Simulation summary

1. Co(tmeda)Cl2 adsorbed on Si-terminated CoSi2(111) precovered with 6.1 I per nm², 1.49 nm² cell, tmeda: tetramethylethylenediamine: rev-vdW-DF2 (remark: an adsorbed state may be short-lived) adsorbate Co–N bond length 2.02 Å, r_max(C–N), adsorbate-internal bonds 1.49 Å, length of the C–C bond in the adsorbed state 1.51 Å, r_max(Co–Cl), adsorbate-internal bonds 2.17 Å